First-principles data

crystal & symmetry & theory & remark & result \\
\hline
AgLiCs$_2$Cl$_4$ & P4mm & r²SCAN+rVV10 & - & average QTAIM charge of Cs 0.86 e; average QTAIM charge of Li 0.91 e; average QTAIM charge of Ag 0.55 e; average QTAIM charge of Cl -0.79 e \\
BaLaAlO4 & P212121 & DFT (r2SCAN) & - & bandgap pressure coefficient α$_P$ 29.5 meV/GPa; calculated band gap volume deformation potential -3.33 eV; calculated volume deformation potential of the minimum direct band gap -3.66 eV; bulk modulus B 113 GPa \\
RhLaTeO$_6$ & P-31c & DFT (r2SCAN) & - & average QTAIM charge of La 2.31 e; average QTAIM charge of Rh 1.41 e; average QTAIM charge of Te 3.35 e; average QTAIM charge of O -1.18 e \\
InCuPtNi & F-43m & DFT (r2SCAN) & - & 5s-projected electron count per In site in the occupied bands 1.2; indium 5s band centre (filled states only, Fermi level at zero) -6.89 eV; 5p-projected electron count per In site in the occupied bands 2.5; indium 5p band centre (filled states only, Fermi level at zero) -4.11 eV \\
Sr6Au5P & Immm & DFT (r2SCAN) & - & electronic DOS at the Fermi energy 0.47 per eV per atom \\
Fe$_2$Mn$_2$Li$_8$O$_{11}$ & P1 & r²SCAN+U & - & m$_e$* at 3° from b 6.7 mₑ; effective mass of electrons along the crystallographic c axis 36 mₑ \\
Ir$_4$RhNb$_5$ & P4/mmm & DFT (r2SCAN) & - & average QTAIM charge of Nb 1.19 e; average QTAIM charge of Rh -1.04 e; average QTAIM charge of Ir -1.23 e \\
CsTe$_2$O$_6$ & Fd-3m & DFT (r2SCAN) & - & optical absorption per unit volume of a small spherical particle in water between 400 and 700 nm 8.0 μm²/μm³; optical absorption per unit volume of a small spherical particle in water between 700 and 1350 nm 29 μm²/μm³ \\
ZnNb & P4/mmm & DFT (r2SCAN) & - & color coordinate L* 76; CIELAB a* (+ red, − green) 0.00; CIE b* -5; chroma in the CIE L*a*b* colour space 5 \\
Sn$_2$IrNiLa & P4/nmm & DFT (r2SCAN) & - & abs(C$_Q$) for Ni 6.83 MHz; frequency of the uppermost Ni NQR line 3.42 MHz \\
Zn$_2$AgFe & P4/mmm & DFT (r2SCAN) & - & average volume of iron atoms by Bader partitioning 12.9 Å^3; average volume of silver atoms by Bader partitioning 16.8 Å^3; average volume of zinc atoms by Bader partitioning 13.4 Å^3 \\
TaPt9Sn2 & P4/mmm & DFT (r2SCAN) & - & V/N 16.1 Å³/atom \\
TlPr$_2$ & Pmmn & DFT (r2SCAN) & - & V/N 31.9 Å³/atom \\
RuMnTiSb & F-43m & DFT (r2SCAN) & - & 3d-projected electron count per Ti site in the occupied bands 2.9; band center ε_3d − E$_{VBM}$ of occupied Ti states -2.64 eV; 3d-projected electron count per Mn site in the occupied bands 6.2; band center ε_3d − E$_{VBM}$ of occupied Mn states -1.53 eV; 4d-projected electron count per Ru site in the occupied bands 7.6; band center ε_4d − E$_{VBM}$ of occupied Ru states -3.19 eV \\
SrSb & P63/mmc & r²SCAN+rVV10 & - & bandgap calculated with spin–orbit coupling (SOC) 0.00 eV \\
Cs2CeSm2S6 & C2/m & r²SCAN+rVV10 & - & 3p-projected electron count per S site in the occupied bands 4.8; band center ε_3p − E$_{VBM}$ of occupied S states -1.15 eV \\
ZrIr6Si4 & P-6m2 & DFT (r2SCAN) & - & zirconium electric field gradient (V$_{zz}$) -6.00 ×10²¹ V/m²; EFG asymmetry parameter η at the Zr site 0.00; abs(C$_Q$) for Zr 25.5 MHz; frequency of the uppermost Zr NQR line 7.66 MHz \\
KMoO$_5$PCl & P4/nmm & r²SCAN+U & - & avg. spin mag. moment per Mo (own + induced) 1 μ_B \\
ZnPt$_4$Fe$_3$ & Pmmm & DFT (r2SCAN) & - & DOS at the Fermi level (SOC included) 0.48 per eV per atom; cohesive energy including spin-orbit coupling 4.85 eV atom⁻¹ \\
FeAgRbBr$_5$ & C2/c & r²SCAN+U+rVV10 & - & splitting between the top valence band and the next same-spin band 0.01 eV \\
CoFeLaSi$_2$ & I-4m2 & DFT (r2SCAN) & - & incompressibility 91 GPa \\
W$_2$Y$_2$Si$_2$C & C2/m & DFT (r2SCAN) & metallic, and in good metals electrons carry most of the heat & B/G ratio 1.85; longitudinal acoustic velocity 5.68 km s⁻¹; transverse speed of sound 3.18 km s⁻¹; mean sound velocity v$_m$ 3.54 km s⁻¹; Θ$_D$ 406 K; minimum lattice contribution to the thermal conductivity 0.99 W/mK \\
GaPd$_2$Y & Pnma & DFT (r2SCAN) & - & V/N 18.2 Å³/atom \\
Nb$_5$CeK$_2$O$_{15}$ & P4/mbm & r²SCAN+U & - & V/N 13.5 Å³/atom \\
Zn$_2$Au$_2$La$_3$Ge$_4$ & Immm & DFT (r2SCAN) & - & optical absorption per unit volume of a small spherical particle in water between 400 and 700 nm 12 μm²/μm³; optical absorption per unit volume of a small spherical particle in water between 700 and 1350 nm 4.5 μm²/μm³ \\
AlRbCs$_2$Cl$_6$ & Fm-3m & r²SCAN+rVV10 & - & 5p-projected electron count per Cs site in the occupied bands 6.0; band center ε_5p − E$_{VBM}$ of occupied Cs states -6.20 eV; 4p-projected electron count per Rb site in the occupied bands 6.0; band center ε_4p − E$_{VBM}$ of occupied Rb states -8.60 eV; 3p-projected electron count per Al site in the occupied bands 1.6; 3p-projected electron count per Cl site in the occupied bands 5.6 \\
C$_{14}$H$_{12}$MnN$_6$O$_6$ & P2$_1$/c & r²SCAN+rVV10 & - & magnetic moment per atom 0.13 μB/atom \\
Sn$_2$Al$_3$AuCa$_3$ & P-62m & DFT (r2SCAN) & - & bandgap calculated with spin–orbit coupling (SOC) 0.00 eV \\
Sc$_4$Au$_3$SrO$_{12}$ & Im-3 & DFT (r2SCAN) & - & plasma frequency 0.95 eV; rms electron group velocity at E$_F$ 1.04 ×10⁵ m/s; ρλ 60.2 ×10⁻¹⁶ Ω m²; spin polarization P of the electric current -98 % \\
FeSb(PO4)2 & P21/m & r²SCAN+U+rVV10 shifted to the HSE06 gap & - & refractive index for 589 nm light polarised at an angle of 35° to the a-axis 1.88; refractive index at 45° from [001] at a wavelength of 589 nm 2.01; refractive index n$_b$ at 589 nm 2.06 \\
Cr$_2$Sc$_2$C$_3$ & C2/m & DFT (r2SCAN) & - & Fermi-level DOS projected onto Sc 3d orbitals (per eV per Sc atom) 0.23; Fermi-level DOS projected onto Cr 3d orbitals (per eV per Cr atom) 0.59; Fermi-level DOS projected onto C 2p orbitals (per eV per C atom) 0.082 \\
CaK$_2$P$_2$O$_6$ & C2/m & DFT (r2SCAN) & - & V/N 14.8 Å³/atom \\